Calculated properties

HSE06 hybrid DFT predicts that Ga at the P position in zinc-blende InP in F-43m (charge -1, spin 1/2, about C1 symmetry, nucleus: In with 1 Ga at 2.52 Å and 3 P at 2.58 to 2.59 Å, 2.52 Å from the atom with the most spin) (remark: the isotropic part lacks core polarization) has an isotropic ¹¹⁵In hyperfine coupling a of -132 MHz and an axial ¹¹⁵In hyperfine coupling b (A∥ = a + 2b) of -1.07 MHz.
HSE06 hybrid DFT gives Ta at the Hf position adjacent to In at the Hf position in monoclinic HfO2 in P2_1/c (charge +1, spin 1/2, about C1 symmetry, nucleus: In with 7 O at 2.11 to 2.37 Å, part of the defect, 2.2 Å from the atom with the most spin) (remark: the isotropic part lacks core polarization) an isotropic ¹¹⁵In hyperfine coupling a of -67.5 MHz and an axial ¹¹⁵In hyperfine coupling b (A∥ = a + 2b) of -1.71 MHz.